Calculated properties

compound & case & theory & result \\
\hline
second transition state in the aqueous cleavage of the Ge-O bond of Ge(OH)F2-OSiH3 (a cluster model of SiGe's oxide) by H3PO4 & 3 further explicit waters, etchant at 1 mol/L, associative path; at this point: Ge-O forms & ωB97M-V/SMD//B3LYP-D4 & WBI of the Ge–O bond to the leaving group 0.66; IAO charge on the central Ge atom 1.82 e; charge of the departing O atom in the intrinsic atomic orbital basis -0.95 e; Wiberg bond index (WBI) for the incipient Ge–O bond 0.06 \\
SiGe model cluster GeH(SiH₃)₂-OH at the first transition state of its germanium–oxygen bond cleavage by HCl in aqueous medium & 3 further explicit waters, etchant at 1 mol/L, its parts already together, associative path; at this point: Ge-Cl forms and 2 H transfers & ωB97M-V/SMD//B3LYP-D4 & WBI of the Ge–O bond to the leaving group 0.60; IAO charge on the central Ge atom 0.43 e; charge of the departing O atom in the intrinsic atomic orbital basis -0.85 e; Wiberg bond index (WBI) for the incipient Ge–Cl bond 0.15 \\
second reaction intermediate of aqueous-phase cleavage of Ge(OGeH₃)(OH)₂-OGeH₃, a GeO₂ cluster model, at the Ge-O bond by HF accompanied by H₃O⁺ & 3 further explicit waters, etchant at 1 mol/L, its parts already together, associative path; at this point: adduct & ωB97M-V/SMD//B3LYP-D4 & WBI of the Ge–O bond to the leaving group 0.44; IAO charge on the central Ge atom 1.76 e; charge of the departing O atom in the intrinsic atomic orbital basis -0.78 e; Wiberg bond order of the new Ge–F bond 0.47 \\
third intermediate in the aqueous cleavage of the Ge-O bond of Ge(OH)-OGeOH (a cluster model of GeO) by acid hydrolysis with H3O⁺ & 3 further explicit waters, etchant at 1 mol/L, associative path; at this point: adduct & ωB97M-V/SMD//B3LYP-D4 & WBI of the Ge–O bond to the leaving group 0.39; IAO charge on the central Ge atom 0.90 e; charge of the departing O atom in the intrinsic atomic orbital basis -0.76 e \\
the first intermediate in the aqueous cleavage of the Ge-O bond of Ge(OH)F2-OSiH3 (a cluster model of SiGe's oxide) by acid hydrolysis with H3O⁺ & 3 further explicit waters, etchant at 1 mol/L, associative path; at this point: adduct & ωB97M-V/SMD//B3LYP-D4 & WBI of the Ge–O bond to the leaving group 0.74; IAO charge on the central Ge atom 1.86 e; charge of the departing O atom in the intrinsic atomic orbital basis -0.98 e \\
first transition state in the aqueous cleavage of the Ge-O bond of Ge(OH)3-OSiH3 (a cluster model of SiGe's oxide) by OH⁻ & 6 further explicit waters, etchant at 1 mol/L, associative path; at this point: Ge-O forms & ωB97M-V/SMD//B3LYP-D4 & WBI of the Ge–O bond to the leaving group 0.66; IAO charge on the central Ge atom 1.72 e; charge of the departing O atom in the intrinsic atomic orbital basis -1.00 e; Wiberg bond index (WBI) for the incipient Ge–O bond 0.21 \\
first intermediate in the aqueous cleavage of the Ge-O bond of Ge(OGeH₃)₂(OH)-OGeH₃ (a cluster model of GeO₂) by H₂O₂ (keeping its O-O bond) & 3 further explicit waters, etchant at 1 mol/L, associative path; at this point: adduct & ωB97M-V/SMD//B3LYP-D4 & WBI of the Ge–O bond to the leaving group 0.58; IAO charge on the central Ge atom 1.67 e; charge of the departing O atom in the intrinsic atomic orbital basis -0.92 e \\
first transition state in the aqueous cleavage of the Ge-O bond of GeH2(GeH3)-OH (a cluster model of germanium) by water & 3 further explicit waters, in pure water, associative path; at this point: Ge-O forms and 2 H transfers & ωB97M-V/SMD//B3LYP-D4 & WBI of the Ge–O bond to the leaving group 0.39; IAO charge on the central Ge atom 0.65 e; charge of the departing O atom in the intrinsic atomic orbital basis -0.72 e; Wiberg bond index (WBI) for the incipient Ge–O bond 0.29 \\